- ordered Cs0.5K0.5HF2 (space group I422): PET-MAD-S 1.6 (machine-learned potential) (remark: doubtful: the cell and its end members may not have kept one structure) energy of mixing ΔE_mix (reference states: KHF2 and CsHF2, both in space group I4/mcm) 33.36 meV per atom